Computed values

| Compound | Space group | Method | High-frequency dielectric constant ε∞ | Ionic contribution to the dielectric constant | Index of refraction (n) | Δn | sub-bandgap reflectance | Electronic contribution to the polarizability [Å³ per formula unit] |
|---|---|---|---|---|---|---|---|---|
| Bi2Sn2Se5 | P-3m1 | r2SCAN and r2SCAN+rVV10 | 21.8 | 143 | 4.67 | 0.881 | 0.419 | 52.8 |